First-principles data

At the r²SCAN level, SrAcAl3O7 (space group Cmm2) (temperature: 300 K) shows a lattice thermal conductivity of 3.8 W/m-K, a lattice thermal conductivity without isotope scattering of 3.8 W/m-K, a phonon thermal conductivity for a grain size of 100 nm of 2.5 W/m-K, a lattice thermal diffusivity α_L of 1.8 mm²/s, a C_V per unit volume of 2.13 MJ/(m³ K) and an anharmonic phonon linewidth as a percentage of phonon frequency (weighted by heat capacity) of 2.0.